Formula, Symmetry, Functional, Elastic stiffness C44 [GPa], Elastic stiffness C55 [GPa], Elastic stiffness C66 [GPa], Elastic stiffness C15 [GPa], Elastic stiffness C25 [GPa], Elastic stiffness C35 [GPa]
monoclinic Sc6As2TeSe3, C2/m, DFT (r2SCAN), 75.0, 44.1, 40.1, 14.2, -8.7, -5.1